Relaxed structures from a DFT study of a vacancy of O at the 180° domain wall on (010) in polar orthorhombic (Pca21) Hf0.5Zr0.5O2

They can include metastable forms and reference structures, such as a clean host or a free molecule. Learned potentials proposed many of the starting structures, and made any amorphous part.

The defect with the wall at one place (Hf36O143Zr36), relaxed in r2SCAN+rVV10:
215
Lattice="5.0963 5.1984 0 -5.0963 5.1984 0 -0.0008 0.0003 45.0841" pbc="T T T"
O -1.265 4.048 0.001
O 3.831 4.048 0
O -3.833 6.271 0.009
O 1.264 6.271 0.009
Hf 0.044 2.541 1.188
Zr -2.465 5.293 1.212
Zr 2.631 5.293 1.212
Hf 0.044 7.739 1.189
O -0.759 0.809 2.243
O 1.785 1.937 2.204
O -0.76 6.008 2.243
O 1.785 7.135 2.205
O -0.858 3.444 2.76
O -3.407 4.501 2.809
O 1.689 4.501 2.809
O -0.858 8.642 2.76
Zr -2.578 2.777 3.846
Zr 2.518 2.777 3.845
Hf -0.032 5.087 3.863
Hf -0.032 10.285 3.863
O -1.278 1.438 4.838
O -3.842 6.43 4.835
O 1.255 6.43 4.835
O -1.278 6.637 4.838
O 1.256 3.841 5.209
O -1.275 4.026 5.206
O 3.821 4.026 5.206
O 1.256 9.039 5.208
Hf -0.017 2.476 6.185
Zr -2.563 5.388 6.192
Zr 2.533 5.387 6.193
Hf -0.017 7.674 6.185
O -0.728 0.75 7.189
O 1.81 1.963 7.163
O -0.728 5.949 7.189
O 1.81 7.161 7.163
O -0.728 3.349 7.86
O -3.287 4.562 7.886
O 1.809 4.562 7.886
O -0.729 8.547 7.86
Zr -2.565 2.788 8.856
Zr 2.531 2.788 8.856
Hf -0.018 5.074 8.863
Hf -0.018 10.273 8.863
O -1.278 1.426 9.843
O -3.843 6.439 9.841
O 1.253 6.439 9.841
O -1.278 6.624 9.843
O 1.252 3.83 10.214
O -1.28 4.037 10.211
O 3.816 4.037 10.211
O 1.252 9.028 10.214
Hf -0.035 2.487 11.185
Zr -2.581 5.374 11.204
Zr 2.515 5.374 11.203
Hf -0.035 7.685 11.185
O 1.684 1.899 12.24
O 1.684 7.098 12.241
O -0.863 6.043 12.289
O 4.234 6.042 12.289
O -0.766 3.407 12.806
O -3.317 4.535 12.844
O 1.779 4.535 12.845
O -0.766 8.606 12.806
Zr -2.471 2.692 13.837
Zr 2.626 2.692 13.837
Hf 0.038 5.137 13.86
Hf 0.038 10.336 13.86
O -1.274 1.446 15.049
O 1.257 3.669 15.039
O -1.274 6.644 15.049
O 1.257 8.867 15.039
O -1.275 4.135 15.074
O 3.821 4.135 15.074
O -3.842 6.358 15.067
O 1.254 6.358 15.067
Hf -0.057 2.668 16.254
Zr -2.644 5.111 16.276
Zr 2.452 5.111 16.276
Hf -0.057 7.866 16.254
O -1.802 3.267 17.267
O 0.742 4.401 17.305
O -1.803 8.465 17.267
O 0.743 9.599 17.306
O 0.839 1.766 17.829
O 0.838 6.964 17.829
O -1.709 5.901 17.878
O 3.388 5.902 17.877
Hf 0.017 0.12 18.929
Hf 0.016 5.318 18.929
Zr -2.533 7.627 18.912
Zr 2.563 7.627 18.911
O 1.261 3.77 19.899
O -1.271 3.971 19.898
O 3.826 3.972 19.895
O 1.262 8.968 19.901
O -1.272 1.362 20.275
O -3.837 6.382 20.273
O 1.259 6.382 20.273
O -1.272 6.559 20.277
Hf -0.002 2.733 21.248
Zr -2.552 5.014 21.256
Zr 2.546 5.015 21.255
Hf -0.001 7.93 21.25
O -1.84 3.236 22.222
O 0.695 4.466 22.242
O -1.845 8.431 22.212
O 0.691 9.665 22.24
O 0.704 1.864 22.931
O 0.702 7.064 22.934
O -1.842 5.832 22.963
O 3.264 5.837 22.956
Hf 0.007 0.143 23.927
Hf 0.003 5.331 23.93
Zr -2.542 7.613 23.919
Zr 2.556 7.611 23.927
O 1.264 3.793 24.882
O -1.257 3.947 24.891
O 3.834 3.948 24.862
O 1.271 9 24.878
O -1.27 1.342 25.292
O -3.842 6.415 25.304
O 1.263 6.386 25.29
O -1.266 6.551 25.288
Zr 2.557 4.996 26.235
Hf 0.012 7.935 26.228
Hf 0.005 2.725 26.251
Zr -2.554 5.033 26.262
O -1.852 3.232 27.186
O -1.835 8.417 27.176
O 0.676 9.705 27.214
O 0.719 4.398 27.263
O 0.711 7.061 27.911
O -1.815 5.828 27.96
O 3.251 5.811 27.952
Hf 0.001 0.142 28.905
Hf 0.035 5.347 28.927
Zr -2.518 7.607 28.897
Zr 2.601 7.603 28.907
O 1.293 8.992 29.847
O 1.288 3.797 29.86
O -1.244 3.954 29.859
O 3.853 3.95 29.857
O -3.814 6.401 30.188
O -1.248 1.336 30.294
O 1.293 6.4 30.272
O -1.242 6.542 30.287
Hf 0.021 2.748 31.203
Zr -2.532 5.015 31.213
Zr 2.574 5.004 31.23
Hf 0.033 7.942 31.209
O -1.829 3.238 32.175
O -4.39 4.482 32.193
O 0.708 4.472 32.206
O -1.82 8.431 32.182
O 0.722 1.864 32.881
O -1.833 5.828 32.934
O 3.264 5.833 32.94
O 0.707 7.077 32.908
Hf 0.023 0.144 33.894
Hf 0.021 5.343 33.895
Zr -2.524 7.608 33.886
Zr 2.57 7.613 33.888
O 1.284 3.799 34.842
O -1.248 3.951 34.843
O 3.85 3.95 34.843
O 1.284 9.002 34.842
O -3.814 6.4 35.25
O -1.246 1.354 35.257
O 1.284 6.4 35.256
O -1.249 6.55 35.259
Hf 0.023 2.744 36.203
Zr -2.526 5.014 36.211
Zr 2.571 5.013 36.209
Hf 0.023 7.942 36.203
O -1.821 3.241 37.175
O -4.379 4.468 37.201
O 0.718 4.468 37.201
O -1.82 8.438 37.176
O 0.708 1.87 37.891
O -1.83 5.838 37.917
O 3.267 5.838 37.916
O 0.706 7.07 37.893
Hf 0.01 0.138 38.884
Hf 0.01 5.336 38.884
Zr -2.539 7.618 38.877
Zr 2.557 7.618 38.877
O 1.271 3.786 39.86
O -1.26 3.965 39.858
O 3.836 3.965 39.858
O 1.27 8.985 39.86
O -1.259 1.377 40.236
O -3.823 6.373 40.233
O 1.273 6.373 40.234
O -1.259 6.575 40.237
Hf 0.027 2.724 41.204
Zr -2.522 5.032 41.222
Zr 2.574 5.031 41.222
Hf 0.027 7.922 41.204
O -1.696 3.307 42.258
O -4.245 4.367 42.307
O 0.851 4.367 42.306
O -1.695 8.506 42.258
O 0.751 1.804 42.827
O 0.751 7.002 42.827
O -1.794 5.87 42.866
O 3.303 5.871 42.865
Hf -0.05 0.071 43.879
Zr 2.459 2.515 43.856
Hf -0.05 5.27 43.879
Zr 2.459 7.714 43.856
O -1.27 1.539 45.059
O 1.262 3.761 45.067
O -1.269 6.737 45.059
O 1.262 8.959 45.068

The defect with the wall at one place (Hf36O143Zr36), relaxed in r2SCAN+rVV10:
215
Lattice="5.0963 5.1984 0 -5.0963 5.1984 0 -0.0008 0.0003 45.0841" pbc="T T T"
O 1.217 3.753 0
O -1.31 4.041 0.019
O 3.786 4.041 0.019
O -3.876 6.263 0.027
O 1.221 6.263 0.027
O 1.218 8.951 0.001
Hf 0.001 2.533 1.207
Zr -2.507 5.287 1.23
Zr 2.59 5.287 1.231
Hf 0.001 7.731 1.208
O 1.745 1.933 2.22
O 1.746 7.132 2.219
O -0.8 6.001 2.26
O 4.297 6 2.259
O -0.899 3.437 2.778
O -3.449 4.497 2.829
O 1.648 4.497 2.829
O -0.898 8.636 2.78
Zr -2.622 2.773 3.865
Zr 2.474 2.773 3.864
Hf -0.075 5.081 3.883
Hf -0.075 10.279 3.883
O 1.211 6.428 4.848
O -1.321 1.431 4.851
O -3.883 6.428 4.853
O -1.323 6.631 4.853
O 1.213 3.837 5.231
O -1.32 4.018 5.223
O 3.777 4.018 5.225
O 1.213 9.039 5.23
Hf -0.059 2.466 6.202
Zr -2.604 5.385 6.21
Zr 2.492 5.385 6.21
Hf -0.058 7.668 6.202
O 1.77 1.958 7.19
O -0.752 5.932 7.186
O 4.346 5.929 7.191
O 1.782 7.167 7.166
O -0.775 3.337 7.876
O -3.321 4.575 7.921
O 1.773 4.56 7.909
O -0.762 8.538 7.886
Zr -2.627 2.794 8.877
Zr 2.482 2.791 8.887
Hf -0.072 5.054 8.872
Hf -0.064 10.264 8.887
O -1.335 1.4 9.812
O 1.196 6.449 9.823
O -1.329 6.589 9.806
O 1.199 1.257 9.899
O 1.2 3.848 10.24
O -1.327 3.999 10.234
O 3.764 4.008 10.232
O 1.193 9.044 10.245
Hf -0.08 2.46 11.181
Zr -2.603 5.393 11.203
Zr 2.471 5.393 11.177
Hf -0.094 7.652 11.179
O -0.738 5.909 12.171
O 4.342 5.921 12.156
O 1.784 7.159 12.155
O -0.742 3.31 12.888
O 1.776 4.501 12.865
O -3.288 4.601 12.909
O -0.735 8.519 12.88
Zr 2.486 2.762 13.828
Hf -0.056 10.269 13.847
Zr -2.61 2.786 13.858
Hf -0.058 5.043 13.867
O 1.22 1.264 14.781
O -1.319 1.401 14.803
O 1.218 6.437 14.797
O -1.318 6.59 14.804
O 1.217 3.843 15.214
O -1.321 3.996 15.228
O 3.775 3.999 15.204
O 1.211 9.051 15.22
Hf -0.057 2.459 16.165
Zr -2.607 5.39 16.172
Zr 2.496 5.377 16.169
Hf -0.06 7.654 16.159
O 1.793 1.964 17.126
O 4.362 5.92 17.148
O 1.795 7.163 17.123
O -0.743 5.923 17.154
O -0.739 3.321 17.86
O -3.299 4.564 17.883
O 1.794 4.564 17.883
O -0.745 8.522 17.851
Zr -2.607 2.785 18.837
Zr 2.489 2.786 18.84
Hf -0.059 5.054 18.847
Hf -0.058 10.252 18.846
O 1.212 1.249 19.793
O -1.321 1.396 19.793
O 1.211 6.447 19.793
O -1.321 6.597 19.795
O 1.211 3.847 20.209
O -1.322 3.997 20.206
O 3.775 3.997 20.204
O 1.211 9.045 20.207
Hf -0.062 2.456 21.154
Zr -2.608 5.384 21.163
Zr 2.488 5.384 21.162
Hf -0.061 7.655 21.155
O 1.781 1.959 22.126
O 1.782 7.157 22.126
O -0.756 5.929 22.152
O 4.34 5.929 22.152
O -0.747 3.328 22.843
O -0.748 8.527 22.842
O -3.307 4.559 22.868
O 1.79 4.56 22.869
Zr -2.598 2.78 23.83
Zr 2.498 2.78 23.829
Hf -0.051 5.061 23.836
Hf -0.051 10.26 23.836
O -1.312 1.412 24.811
O -3.877 6.433 24.809
O 1.219 6.433 24.809
O -1.312 6.611 24.811
O 1.217 3.823 25.189
O -1.315 4.025 25.185
O 3.781 4.025 25.185
O 1.217 9.021 25.188
Hf -0.069 2.475 26.156
Zr -2.616 5.366 26.173
Zr 2.48 5.366 26.174
Hf -0.069 7.674 26.156
O 1.655 1.893 27.208
O 1.655 7.092 27.208
O -0.891 6.029 27.256
O 4.205 6.029 27.256
O -0.794 3.394 27.78
O -3.347 4.528 27.818
O 1.75 4.528 27.818
O -0.795 8.593 27.779
Zr -2.505 2.685 28.809
Zr 2.591 2.685 28.809
Hf 0.005 5.128 28.831
Hf 0.005 10.326 28.831
O -1.306 1.438 30.018
O 1.222 3.661 30.012
O -1.31 4.127 30.045
O 3.787 4.127 30.046
O -3.874 6.35 30.036
O 1.222 6.35 30.036
O -1.306 6.637 30.018
O 1.222 8.86 30.011
Hf -0.091 2.659 31.225
Zr -2.678 5.104 31.249
Zr 2.418 5.104 31.248
Hf -0.091 7.858 31.225
O -1.832 3.262 32.24
O -1.832 8.46 32.24
O 0.713 4.39 32.279
O 0.713 9.589 32.279
O 0.81 1.755 32.796
O -1.737 5.897 32.846
O 3.359 5.897 32.845
O 0.81 6.954 32.796
Hf -0.017 0.112 33.9
Hf -0.017 5.31 33.9
Zr -2.567 7.621 33.882
Zr 2.529 7.621 33.882
O 1.228 3.76 34.874
O -1.304 3.967 34.871
O 3.792 3.967 34.871
O 1.228 8.959 34.874
O -1.305 1.358 35.245
O -3.87 6.372 35.242
O 1.226 6.372 35.243
O -1.305 6.557 35.245
Hf -0.034 2.724 36.222
Zr -2.583 5.01 36.229
Zr 2.513 5.01 36.23
Hf -0.034 7.922 36.222
O -1.861 3.236 37.199
O 0.677 4.449 37.225
O -1.86 8.434 37.199
O 0.677 9.648 37.225
O 0.677 1.85 37.897
O -1.861 5.835 37.923
O 3.235 5.835 37.923
O 0.677 7.048 37.897
Hf -0.035 0.124 38.9
Hf -0.034 5.323 38.9
Zr -2.584 7.609 38.893
Zr 2.512 7.61 38.894
O 1.224 3.773 39.879
O -1.307 3.958 39.877
O 3.789 3.958 39.877
O 1.224 8.971 39.879
O -3.869 6.36 40.247
O 1.227 6.36 40.248
O -1.305 1.369 40.251
O -1.305 6.567 40.251
Hf -0.019 2.712 41.223
Zr -2.569 5.023 41.241
Zr 2.528 5.023 41.241
Hf -0.019 7.91 41.222
O -1.739 3.298 42.276
O 0.808 4.355 42.326
O -1.738 8.498 42.278
O 0.809 9.553 42.326
O 0.711 1.791 42.842
O 0.711 6.989 42.842
O -1.834 5.862 42.881
O 3.262 5.863 42.881
Zr 2.416 2.508 43.874
Hf -0.093 5.26 43.898
Hf 5.003 5.26 43.897
Zr 2.415 7.706 43.874
O -1.312 1.531 45.075
O -1.312 6.729 45.076

The defect with the wall at one place (Hf36O143Zr36), relaxed in r2SCAN+rVV10:
215
Lattice="5.0963 5.1984 0 -5.0963 5.1984 0 -0.0008 0.0003 45.0841" pbc="T T T"
O -1.268 4.046 0.004
O 3.828 4.046 0.004
O -3.836 6.269 0.012
O 1.261 6.269 0.012
Hf 0.042 2.538 1.191
Zr -2.468 5.291 1.214
Zr 2.629 5.291 1.214
Hf 0.042 7.737 1.191
O -0.76 0.806 2.245
O 1.784 1.936 2.206
O -0.761 6.005 2.245
O 1.784 7.135 2.206
O -0.857 3.441 2.764
O -3.407 4.5 2.813
O 1.689 4.5 2.813
O -0.858 8.639 2.764
Zr -2.58 2.775 3.848
Zr 2.516 2.775 3.848
Hf -0.033 5.085 3.866
Hf -0.033 10.283 3.866
O -1.28 1.436 4.84
O -3.844 6.429 4.837
O 1.253 6.429 4.837
O -1.28 6.634 4.84
O 1.254 3.839 5.212
O -1.277 4.024 5.21
O 3.82 4.024 5.21
O 1.254 9.038 5.212
Hf -0.018 2.474 6.187
Zr -2.565 5.386 6.194
Zr 2.531 5.386 6.194
Hf -0.018 7.672 6.187
O -0.729 0.748 7.191
O 1.809 1.961 7.165
O -0.729 5.946 7.191
O 1.809 7.16 7.165
O -0.729 3.347 7.863
O -3.287 4.561 7.889
O 1.809 4.561 7.889
O -0.729 8.545 7.863
Zr -2.566 2.787 8.858
Zr 2.531 2.787 8.858
Hf -0.019 5.072 8.865
Hf -0.019 10.271 8.865
O -1.278 1.424 9.844
O -3.844 6.438 9.842
O 1.253 6.438 9.842
O -1.278 6.622 9.844
O 1.251 3.829 10.217
O -1.281 4.035 10.214
O 3.815 4.035 10.214
O 1.252 9.027 10.217
Hf -0.036 2.485 11.187
Zr -2.582 5.373 11.205
Zr 2.514 5.373 11.205
Hf -0.036 7.683 11.187
O 1.686 1.9 12.241
O 1.686 7.098 12.241
O -0.861 6.039 12.29
O 4.235 6.039 12.29
O -0.763 3.404 12.81
O -3.314 4.535 12.848
O 1.782 4.535 12.848
O -0.763 8.602 12.809
Zr -2.471 2.69 13.838
Zr 2.626 2.691 13.839
Hf 0.037 5.135 13.862
Hf 0.039 10.333 13.861
O -1.274 1.445 15.05
O 1.256 3.667 15.041
O -1.274 6.642 15.05
O 1.258 8.865 15.041
O -1.275 4.132 15.078
O 3.821 4.133 15.075
O -3.843 6.356 15.068
O 1.254 6.356 15.069
Hf -0.058 2.666 16.255
Zr -2.646 5.11 16.278
Zr 2.453 5.11 16.277
Hf -0.055 7.863 16.256
O -1.796 3.269 17.277
O 0.749 4.394 17.311
O -1.801 8.463 17.265
O 0.743 9.595 17.307
O 0.843 1.76 17.827
O 0.841 6.961 17.831
O -1.71 5.9 17.879
O 3.393 5.904 17.873
Hf 0.015 0.121 18.927
Hf 0.01 5.309 18.93
Zr -2.536 7.631 18.908
Zr 2.563 7.628 18.917
O 1.257 3.76 19.909
O -1.265 3.971 19.914
O 3.825 3.972 19.884
O 1.263 8.969 19.901
O -1.278 1.355 20.277
O -3.853 6.395 20.287
O 1.252 6.366 20.275
O -1.275 6.565 20.272
Zr 2.548 5.001 21.247
Hf 0.003 7.925 21.241
Hf 0 2.713 21.266
Zr -2.563 5.037 21.273
O -1.843 3.235 22.206
O -1.827 8.423 22.195
O 0.684 9.696 22.232
O 0.726 4.387 22.283
O 3.27 5.82 22.949
O 0.728 7.048 22.909
O -1.802 5.834 22.96
Hf 0.002 0.137 23.915
Hf 0.034 5.342 23.937
Zr -2.523 7.606 23.904
Zr 2.599 7.603 23.917
O 1.286 3.791 24.875
O -1.246 3.954 24.872
O 3.85 3.953 24.87
O 1.291 8.987 24.861
O -3.817 6.396 25.2
O -1.251 1.337 25.301
O 1.29 6.396 25.281
O -1.246 6.543 25.294
Hf 0.019 2.744 26.216
Zr -2.534 5.014 26.225
Zr 2.572 5.002 26.243
Hf 0.029 7.94 26.221
O -1.831 3.236 27.187
O -4.392 4.48 27.205
O 0.706 4.47 27.218
O -1.822 8.43 27.194
O 0.722 1.863 27.894
O -1.832 5.828 27.945
O 0.708 7.074 27.919
O 3.265 5.831 27.952
Hf 0.023 0.143 28.905
Hf 0.021 5.343 28.907
Zr -2.523 7.606 28.899
Zr 2.571 7.611 28.899
O 1.284 3.799 29.852
O -1.247 3.947 29.853
O 3.85 3.947 29.853
O 1.284 9.001 29.852
O -1.246 1.349 30.27
O -3.814 6.401 30.263
O 1.284 6.401 30.269
O -1.249 6.546 30.272
Hf 0.022 2.744 31.214
Zr -2.527 5.01 31.221
Zr 2.57 5.009 31.22
Hf 0.022 7.942 31.214
O -1.833 3.232 32.178
O 0.705 4.474 32.204
O -1.832 8.43 32.178
O 0.705 9.673 32.203
O 0.704 1.874 32.908
O -1.834 5.83 32.935
O 3.262 5.831 32.934
O 0.702 7.074 32.91
Hf 0.019 0.143 33.897
Hf 0.019 5.341 33.897
Zr -2.529 7.609 33.89
Zr 2.567 7.609 33.89
O 1.281 3.8 34.846
O -1.251 3.948 34.844
O 3.845 3.948 34.844
O 1.281 8.998 34.846
O -1.251 1.35 35.26
O -3.815 6.398 35.258
O 1.281 6.398 35.258
O -1.251 6.548 35.26
Hf 0.02 2.741 36.206
Zr -2.529 5.011 36.213
Zr 2.568 5.011 36.213
Hf 0.02 7.939 36.206
O -1.823 3.238 37.178
O 0.714 4.466 37.204
O -1.823 8.436 37.178
O 0.714 9.664 37.204
O 0.704 1.869 37.895
O -1.833 5.835 37.92
O 3.263 5.836 37.92
O 0.704 7.067 37.895
Hf 0.008 0.136 38.887
Hf 0.008 5.334 38.887
Zr -2.542 7.615 38.88
Zr 2.555 7.616 38.88
O 1.269 3.785 39.863
O -1.262 3.963 39.861
O 3.834 3.963 39.861
O 1.268 8.983 39.863
O -1.262 1.374 40.24
O -3.826 6.371 40.237
O 1.27 6.371 40.237
O -1.262 6.573 40.24
Hf 0.025 2.722 41.206
Zr -2.525 5.029 41.224
Zr 2.571 5.029 41.224
Hf 0.025 7.92 41.206
O -1.7 3.304 42.259
O -4.25 4.366 42.308
O 0.847 4.366 42.308
O -1.7 8.503 42.26
O 0.747 1.803 42.831
O 0.747 7.001 42.831
O -1.797 5.868 42.869
O 3.299 5.868 42.869
Hf -0.053 0.069 43.881
Zr 2.457 2.514 43.859
Hf -0.053 5.268 43.882
Zr 2.456 7.712 43.858
O -1.273 1.536 45.062
O 1.259 3.76 45.07
O -1.272 6.735 45.062
O 1.259 8.958 45.07

The defect with the wall at one place (Hf36O143Zr36), relaxed in r2SCAN+rVV10:
215
Lattice="5.0963 5.1984 0 -5.0963 5.1984 0 -0.0008 0.0003 45.0841" pbc="T T T"
O -1.276 4.045 0.001
O 3.82 4.045 0.001
O -3.843 6.269 0.01
O 1.254 6.269 0.01
Hf 0.039 2.535 1.19
Zr -2.473 5.292 1.212
Zr 2.624 5.292 1.212
Hf 0.039 7.734 1.19
O -0.76 0.801 2.242
O 1.784 1.936 2.204
O -0.76 5.999 2.242
O 1.784 7.134 2.204
O -0.854 3.437 2.766
O -3.403 4.498 2.814
O 1.693 4.498 2.814
O -0.854 8.635 2.766
Zr -2.576 2.772 3.848
Zr 2.521 2.772 3.848
Hf -0.03 5.082 3.865
Hf -0.03 10.28 3.865
O -1.273 1.432 4.837
O -3.837 6.427 4.833
O 1.26 6.427 4.833
O -1.273 6.63 4.837
O 1.261 3.839 5.212
O -1.27 4.017 5.21
O 3.826 4.017 5.21
O 1.261 9.038 5.212
Hf -0.007 2.467 6.185
Zr -2.554 5.385 6.192
Zr 2.542 5.385 6.192
Hf -0.007 7.665 6.185
O -0.702 0.734 7.18
O 1.835 1.966 7.154
O -0.702 5.933 7.18
O 1.835 7.164 7.154
O -0.707 3.336 7.869
O -3.266 4.562 7.895
O 1.831 4.562 7.895
O -0.707 8.535 7.869
Zr -2.556 2.788 8.859
Zr 2.54 2.788 8.859
Hf -0.009 5.061 8.867
Hf -0.009 10.259 8.867
O -1.268 1.404 9.818
O -3.831 6.449 9.815
O 1.265 6.448 9.816
O -1.268 6.602 9.818
O 1.265 3.85 10.228
O -1.267 4.002 10.226
O 3.829 4.002 10.226
O 1.265 9.049 10.228
Hf -0.004 2.459 11.176
Zr -2.552 5.388 11.184
Zr 2.545 5.388 11.184
Hf -0.004 7.658 11.176
O 1.843 1.964 12.147
O 1.844 7.163 12.146
O -0.692 0.73 12.172
O -0.695 5.931 12.174
O -0.686 3.331 12.865
O -3.245 4.563 12.892
O 1.853 4.563 12.892
O -0.683 8.528 12.867
Zr -2.537 2.785 13.851
Zr 2.562 2.782 13.852
Hf 0.01 5.062 13.858
Hf 0.011 10.26 13.858
O -1.249 1.409 14.82
O -3.81 6.436 14.827
O 1.282 6.44 14.822
O -1.248 6.608 14.83
O 1.284 3.831 15.213
O -1.25 4.017 15.208
O 3.848 4.015 15.212
O 1.284 9.032 15.217
Hf 0.003 2.467 16.171
Zr -2.542 5.37 16.194
Zr 2.554 5.376 16.186
Hf 0.006 7.669 16.179
O -0.766 0.788 17.229
O 1.763 1.908 17.213
O -0.773 5.997 17.242
O 1.777 7.115 17.197
O -0.705 3.379 17.806
O 1.844 4.519 17.846
O -0.703 8.577 17.826
O -3.258 4.538 17.866
Zr -2.453 2.725 18.841
Zr 2.639 2.728 18.83
Hf 0.074 5.092 18.841
Hf 0.066 10.308 18.849
O -1.168 1.487 19.941
O 1.367 6.328 19.944
O -3.767 6.339 20.012
O -1.169 6.688 19.965
O 1.304 3.683 20.104
O -1.232 4.133 20.1
O 3.858 4.13 20.123
O 1.286 8.874 20.113
Hf 0.042 2.558 21.307
Zr -2.553 5.223 21.271
Zr 2.529 5.23 21.264
Hf -0.022 7.798 21.269
O -1.263 3.597 22.534
O 1.268 4.16 22.538
O -3.829 4.286 22.543
O 3.9 6.245 22.489
O 1.269 6.764 22.522
O -1.322 6.241 22.585
O -1.256 8.799 22.558
Zr -2.599 7.736 23.745
Zr -2.533 2.592 23.797
Hf -0.012 5.201 23.808
Hf 5.05 5.181 23.811
O 1.208 3.661 24.959
O -1.32 4.118 24.964
O 3.779 4.12 24.999
O -3.923 6.312 25.021
O 1.222 8.851 24.952
O -1.386 1.465 25.108
O 1.145 6.303 25.111
O -1.393 6.657 25.142
Hf -0.102 2.706 26.225
Zr -2.66 5.094 26.234
Zr 2.43 5.069 26.246
Hf -0.106 7.892 26.218
O -1.859 3.29 27.217
O -1.856 8.485 27.242
O 0.681 9.635 27.238
O 0.673 4.423 27.256
O 0.767 1.799 27.802
O 0.746 7.011 27.832
O -1.797 5.891 27.878
O 3.306 5.904 27.865
Hf -0.03 0.134 28.886
Hf -0.031 5.338 28.898
Zr -2.577 7.629 28.887
Zr 2.515 7.634 28.878
O 1.222 3.788 29.859
O -1.311 3.976 29.858
O 3.788 3.978 29.861
O 1.221 8.989 29.856
O -1.31 1.371 30.242
O -3.878 6.395 30.237
O 1.223 6.398 30.246
O -1.309 6.567 30.253
Hf -0.039 2.744 31.212
Zr -2.588 5.024 31.219
Zr 2.51 5.025 31.219
Hf -0.036 7.945 31.214
O -1.88 3.244 32.179
O 0.659 4.476 32.204
O -1.878 8.443 32.18
O 0.66 9.675 32.205
O 0.669 1.875 32.896
O -1.87 5.841 32.925
O 3.229 5.844 32.923
O 0.667 7.075 32.899
Hf -0.022 0.149 33.895
Hf -0.023 5.347 33.894
Zr -2.571 7.617 33.886
Zr 2.525 7.617 33.887
O 1.241 3.804 34.844
O -1.291 3.956 34.843
O 3.805 3.957 34.843
O 1.241 9.003 34.845
O -1.291 1.358 35.255
O -3.855 6.402 35.253
O 1.241 6.402 35.253
O -1.291 6.556 35.256
Hf -0.017 2.745 36.204
Zr -2.566 5.018 36.212
Zr 2.53 5.018 36.212
Hf -0.017 7.944 36.204
O -1.857 3.244 37.176
O 0.681 4.47 37.202
O -1.857 8.443 37.176
O 0.681 9.668 37.202
O 0.676 1.873 37.891
O -1.861 5.84 37.917
O 3.235 5.84 37.917
O 0.676 7.072 37.891
Hf -0.019 0.141 38.885
Hf -0.02 5.339 38.886
Zr -2.568 7.62 38.879
Zr 2.528 7.62 38.879
O 1.244 3.789 39.861
O -1.287 3.967 39.859
O 3.809 3.967 39.859
O 1.244 8.987 39.861
O -1.286 1.379 40.238
O -3.849 6.374 40.234
O 1.247 6.374 40.234
O -1.286 6.578 40.238
Hf 0.004 2.724 41.206
Zr -2.546 5.034 41.223
Zr 2.55 5.034 41.223
Hf 0.004 7.923 41.206
O -1.718 3.308 42.258
O -4.268 4.369 42.306
O 0.828 4.369 42.306
O -1.718 8.507 42.258
O 0.735 1.806 42.828
O 0.735 7.004 42.828
O -1.809 5.87 42.867
O 3.287 5.87 42.867
Hf -0.065 0.072 43.881
Zr 2.447 2.514 43.859
Hf -0.065 5.27 43.881
Zr 2.447 7.713 43.859
O -1.28 1.537 45.061
O 1.251 3.76 45.07
O -1.28 6.735 45.061
O 1.251 8.959 45.07
